{"compound": "O3 on hydroxylated bixbyite Y2O3(111) with 3.1 bridging OH per nm²", "system": "0.52 intact molecules per nm²", "method": "r2SCAN+rVV10", "remark": "not checked against measurements; the gap nearly closes, so it's sensitive to the cell and method", "E_ads (negative for stable adsorption) [eV]": -1.52}
{"compound": "B segregated at the Σ9 (114)[1-10] symmetric tilt grain boundary in bcc Mo", "system": "areal solute density 1/0.84 nm⁻²", "method": "DFT-r2SCAN", "remark": "this method missed its lab check", "lowest segregation energy, referenced to an interstitial site in bulk Mo (negative values favour segregation) [eV]": -3.45}
{"compound": "monoclinic (P21/c) HfO2 with Ce on 12.5% of the cation sites, with the dopants clustered on neighbouring sites", "system": "stress-free, Hf28Ce4O64 cell", "method": "DFT-PBEsol", "smallest pseudocubic lattice constant [angstrom]": 5.160, "length of the middle pseudocubic axis [angstrom]": 5.215, "largest pseudocubic lattice parameter [angstrom]": 5.324}
{"compound": "a-InGaZnO4 (low density, 5.24 g/cc)", "system": "In atom (bonded to 6 O at 2.04 to 2.43 Å), non-defective cell, melt-quench realization 7", "method": "LAK on r2SCAN geometries", "remark": "such values missed their lab check, which had only other elements; a learned potential made the glass; the sign means little, as η is near 1", "quadrupole coupling constant C_Q of ¹¹⁵In [MHz]": 193}